When Pt$_2$CuIn [No. 123] is calculated with r2SCAN, the electrical resistivity of a square nanowire 8 nm wide at room temperature (r2SCAN) is 16.5 μΩ-cm. When LiNiSb [F-43m] is calculated with r2SCAN, the electrical resistivity of a square nanowire 8 nm wide at room temperature (r2SCAN) is 18.2 μΩ-cm. We ran r2SCAN on SrCaRh$_4$ [No. 216] and found that its electrical resistivity of a square nanowire 8 nm wide at room temperature (r2SCAN) is 111.6 μΩ-cm. When PtGaO2 [R-3m] is calculated with r2SCAN, the electrical resistivity of a square nanowire 8 nm wide at room temperature (r2SCAN) is 11.3 μΩ-cm. We ran r2SCAN on Th3Be2Ge3H [P-62m] and found that its electrical resistivity of a square nanowire 8 nm wide at room temperature (r2SCAN) is 87.2 μΩ-cm. We ran r2SCAN on WNiP2 [P63/mmc] and found that its electrical resistivity of a square nanowire 8 nm wide at room temperature (r2SCAN) is 40.5 μΩ-cm. When ZrReSi [No. 189] is calculated with r2SCAN, the electrical resistivity of a square nanowire 8 nm wide at room temperature (r2SCAN) is 38.9 μΩ-cm. When BaNi$_2$P$_2$ [No. 139] is calculated with r2SCAN, the electrical resistivity of a square nanowire 8 nm wide at room temperature (r2SCAN) is 33.8 μΩ-cm. We ran r2SCAN on cubic La3TlN [Pm-3m] and found that its electrical resistivity of a square nanowire 8 nm wide at room temperature (r2SCAN) is 58.9 μΩ-cm. When ThScB$_4$ [No. 191] is calculated with r2SCAN, the electrical resistivity of a square nanowire 8 nm wide at room temperature (r2SCAN) is 32.6 μΩ-cm. When Li$_2$ReRu$_2$Ir$_3$ [No. 187] is calculated with r2SCAN, the electrical resistivity of a square nanowire 8 nm wide at room temperature (r2SCAN) is 15.3 μΩ-cm. We ran r2SCAN on ScTi$_2$Os$_3$ [No. 123] and found that its electrical resistivity of a square nanowire 8 nm wide at room temperature (r2SCAN) is 15.6 μΩ-cm. We ran r2SCAN on ThRhSn [No. 189] and found that its electrical resistivity of a square nanowire 8 nm wide at room temperature (r2SCAN) is 45.7 μΩ-cm. When C14 zirconium dialuminide [No. 194] is calculated with r2SCAN, the electrical resistivity of a square nanowire 8 nm wide at room temperature (r2SCAN) is 56.4 μΩ-cm. When LiPt$_2$Zn [No. 123] is calculated with r2SCAN, the electrical resistivity of a square nanowire 8 nm wide at room temperature (r2SCAN) is 18.0 μΩ-cm. When CoNiSnSb [No. 156] is calculated with r2SCAN, the electrical resistivity of a square nanowire 8 nm wide at room temperature (r2SCAN) is 15.0 μΩ-cm. When ScWTcOs [No. 129] is calculated with r2SCAN, the electrical resistivity of a square nanowire 8 nm wide at room temperature (r2SCAN) is 29.1 μΩ-cm. When LuScRuPt [No. 216] is calculated with r2SCAN, the electrical resistivity of a square nanowire 8 nm wide at room temperature (r2SCAN) is 22.2 μΩ-cm. When ScVB$_4$ [No. 191] is calculated with r2SCAN, the electrical resistivity of a square nanowire 8 nm wide at room temperature (r2SCAN) is 24.0 μΩ-cm. When LiOs$_2$Be$_7$Si$_2$ [No. 160] is calculated with r2SCAN, the electrical resistivity of a square nanowire 8 nm wide at room temperature (r2SCAN) is 69.8 μΩ-cm. When Ti4AlPN2 [P-6m2] is calculated with r2SCAN, the electrical resistivity of a square nanowire 8 nm wide at room temperature (r2SCAN) is 42.8 μΩ-cm. When ScNiAl$_5$ [No. 123] is calculated with r2SCAN, the electrical resistivity of a square nanowire 8 nm wide at room temperature (r2SCAN) is 20.4 μΩ-cm. We ran r2SCAN on B1 yttrium arsenide and found that its electrical resistivity of a square nanowire 8 nm wide at room temperature (r2SCAN) is 132.9 μΩ-cm and its weight resistivity due to phonon scattering (T = 300 K) is 196.2 μΩ cm g/cm³. We ran r2SCAN on L12 hafnium trialuminide and found that its electrical resistivity of a square nanowire 8 nm wide at room temperature (r2SCAN) is 18.8 μΩ-cm. When Hf4InC2S [P-6m2] is calculated with r2SCAN, the electrical resistivity of a square nanowire 8 nm wide at room temperature (r2SCAN) is 27.7 μΩ-cm. When CrB-type strontium monogermanide [No. 63] is calculated with r2SCAN, the electrical resistivity of a square nanowire 8 nm wide at room temperature (r2SCAN) is 40.6 μΩ-cm. When LiLaAu$_2$P$_2$ [No. 164] is calculated with r2SCAN, the electrical resistivity of a square nanowire 8 nm wide at room temperature (r2SCAN) is 157.7 μΩ-cm. When SrPdSi$_3$ [No. 107] is calculated with r2SCAN, the electrical resistivity of a square nanowire 8 nm wide at room temperature (r2SCAN) is 32.3 μΩ-cm. When RbRh2P2 [I4/mmm] is calculated with r2SCAN, the electrical resistivity of a square nanowire 8 nm wide at room temperature (r2SCAN) is 27.2 μΩ-cm. When LuThB$_4$ [No. 191] is calculated with r2SCAN, the electrical resistivity of a square nanowire 8 nm wide at room temperature (r2SCAN) is 40.0 μΩ-cm. We ran r2SCAN on LiAu3 [P63/mmc] and found that its electrical resistivity of a square nanowire 8 nm wide at room temperature (r2SCAN) is 13.2 μΩ-cm. We ran r2SCAN on Nb$_3$Ru [No. 123] and found that its electrical resistivity of a square nanowire 8 nm wide at room temperature (r2SCAN) is 18.9 μΩ-cm.